Compound, Space group, System, Theory, Remark, Result
monoclinic TaNb2V3N6, "Pm, No. 6", -3% strain applied along the [010] axis, DFT-PBEsol, -, "density of states within about 0.4 eV of the Fermi level 0.165 states/eV per atom; energy relative to the unstrained cell 15.44 meV/atom; uniaxial stress, positive in tension -17.76 GPa"
PdSe2, Pa-3, +1.5% biaxial strain in the (110) plane, optB86b-vdW, -, density of states within about 0.4 eV of the Fermi level 0.583 states/eV per atom
tetragonal EuSi3, "P4/mmm, No. 123", -, DFT-r2SCAN, -, density of states within about 0.4 eV of the Fermi level 0.571 states/eV per atom; largest spin moment on one atom 6.552 μB
monoclinic HfTi2Nb3C5N, "Cm, No. 8", [001]–[010] shear strain: +4.5%, DFT-r2SCAN, -, density of states within about 0.4 eV of the Fermi level 0.284 states/eV per atom; energy relative to the unstrained cell 15.36 meV/atom; shear stress 9.976 GPa
monoclinic HfTi7Si8, "Pm, No. 6", -1.6% strain applied along the [100] axis, DFT-r2SCAN, -, "density of states within about 0.4 eV of the Fermi level 0.353 states/eV per atom; energy relative to the unstrained cell 3.397 meV/atom; uniaxial stress, positive in tension -4.576 GPa"
trigonal Zr2Ta, "P3m1, No. 156", -, r2SCAN+rVV10, -, density of states within about 0.4 eV of the Fermi level 1.276 states/eV per atom
trigonal NbMo3S7Se, "P3m1, No. 156", -, PBE+D3(BJ), doubtful, density of states within about 0.4 eV of the Fermi level 0.189 states/eV per atom
Ta2NbN3, Pmm2, "+3% uniaxial strain along [010], other dimensions held", DFT-PBE, -, density of states within about 0.4 eV of the Fermi level 0.121 states/eV per atom